First-principles data

Task: estimate the r2SCAN meta-GGA result for the (111) surface of ZrCo (space group Cmcm).
Answer: E_vac − E_F 4.0 eV

Task: estimate the r2SCAN meta-GGA result for Au2 Ba2 Pt1 (010) (space group Cmcm).
Answer: E_vac − E_F 1.7 eV